Simulation summary

With HSE06, we obtain for Ag hopping between interstitial positions in C (Fd-3m) (path: the lowest for long-range travel, charge +1) (remark: the same calculation in r2SCAN missed its lab check) a lowest principal value of the saddle's elastic dipole less the ground state's orientation average (positive if it expands the crystal) of -28.4 eV, a middle principal value of the saddle's elastic dipole less the ground state's orientation average (positive if it expands the crystal) of -12.6 eV and a highest principal value of the saddle's elastic dipole less the ground state's orientation average (positive if it expands the crystal) of 36.7 eV. Calculations on V_Si-mediated Bi_Si diffusion in diamond cubic Si (path: the lowest for long-range travel, charge -1) with HSE06 (remark: a change of spin could lower the barrier; the same calculation in r2SCAN missed its lab check) yield a lowest principal value of the saddle's elastic dipole less the ground state's orientation average (positive if it expands the crystal) of -14.4 eV, a middle principal value of the saddle's elastic dipole less the ground state's orientation average (positive if it expands the crystal) of -5.2 eV and a highest principal value of the saddle's elastic dipole less the ground state's orientation average (positive if it expands the crystal) of 1.0 eV. With PBEsol, we obtain for Fe migration by the interstitial mechanism in wurtzite GaN (P63mc) (path: the lowest for long-range travel within one plane, charge +2) (remark: the supercell may bias an open shell's anisotropy; not checked against measurements) a lowest principal value of the saddle's elastic dipole less the ground state's orientation average (positive if it expands the crystal) of 0.9 eV, a middle principal value of the saddle's elastic dipole less the ground state's orientation average (positive if it expands the crystal) of 3.7 eV and a highest principal value of the saddle's elastic dipole less the ground state's orientation average (positive if it expands the crystal) of 3.8 eV. With r²SCAN, we obtain for V_C-mediated O_C diffusion in 4H-CSi (path: the lowest for long-range travel within one plane, charge +2) (remark: a rival form or path lies close; not checked against measurements) a lowest principal value of the saddle's elastic dipole less the ground state's orientation average (positive if it expands the crystal) of -21.5 eV, a middle principal value of the saddle's elastic dipole less the ground state's orientation average (positive if it expands the crystal) of -1.4 eV and a highest principal value of the saddle's elastic dipole less the ground state's orientation average (positive if it expands the crystal) of 31.7 eV. Calculations on Ti hopping between interstitial positions in monoclinic HfO2 (P21/c) (path: the lowest for long-range travel along one line, charge +4) with HSE06 (remark: a rival form or path lies close; not checked against measurements) yield a lowest principal value of the saddle's elastic dipole less the ground state's orientation average (positive if it expands the crystal) of 0.0 eV, a middle principal value of the saddle's elastic dipole less the ground state's orientation average (positive if it expands the crystal) of 6.2 eV and a highest principal value of the saddle's elastic dipole less the ground state's orientation average (positive if it expands the crystal) of 21.1 eV. Calculations on Ti hopping between interstitial positions in ordered Hf0.5Zr0.5O2 (Pc) (an ordered alloy, path: the lowest for long-range travel along one line, charge +2) with PBEsol (remark: depends on the cell's size; a change of spin could lower the barrier; a rival form or path lies close; the supercell may bias an open shell's anisotropy; not checked against measurements) yield a lowest principal value of the saddle's elastic dipole less the ground state's orientation average (positive if it expands the crystal) of -11.5 eV, a middle principal value of the saddle's elastic dipole less the ground state's orientation average (positive if it expands the crystal) of -0.2 eV and a highest principal value of the saddle's elastic dipole less the ground state's orientation average (positive if it expands the crystal) of 21.6 eV. Calculations on V_Al-mediated Mg_Al diffusion in wurtzite AlN (P63mc) (path: the lowest for long-range travel within one plane, charge -4) with HSE06 (remark: the pair may not be bound; a rival form or path lies close; not checked against measurements) yield a lowest principal value of the saddle's elastic dipole less the ground state's orientation average (positive if it expands the crystal) of -12.6 eV, a middle principal value of the saddle's elastic dipole less the ground state's orientation average (positive if it expands the crystal) of -0.8 eV and a highest principal value of the saddle's elastic dipole less the ground state's orientation average (positive if it expands the crystal) of 4.2 eV.